Calculated properties

Calculations on the (010) surface of GeSi2N4 (P21/m) (7.5 Å film) with DFT-LDA (remark: doubtful: it includes the strain energy of another functional's geometry) yield a surface energy of 2.84 J/m2. With GGA-PBE, we obtain for a (0 1 0)-oriented Ag₂GeS₃ surface (Cmc2₁) (10.4 Å slab) (remark: doubtful: it includes the strain energy of another functional's geometry) a surface energy of 0.22 J/m2.